r2SCAN predicts that CuAg$_{3}$Zn$_{2}$Si$_{2}$Te$_{8}$ (C2, No. 5) (remark: doubtful: it includes the strain energy of another functional's geometry) has a ΔE$_{mix}$ vs. I-42m Cu$_{2}$ZnSiTe$_{4}$ and I-42m Ag$_{2}$ZnSiTe$_{4}$ of 5.568 meV atom⁻¹.

B3PW91 gives CuAgZnSiTe4 (C2) (remark: doubtful: it includes the strain energy of another functional's geometry) a ΔE$_{mix}$ vs. I-42m Cu$_{2}$ZnSiTe$_{4}$ and I-42m Ag$_{2}$ZnSiTe$_{4}$ of 3.653 meV atom⁻¹.

r2SCAN gives Cu$_{3}$AgZn$_{2}$Si$_{2}$Te$_{8}$ (C2, No. 5) (remark: doubtful: it includes the strain energy of another functional's geometry) a ΔE$_{mix}$ vs. I-42m Cu$_{2}$ZnSiTe$_{4}$ and I-42m Ag$_{2}$ZnSiTe$_{4}$ of 5.160 meV atom⁻¹.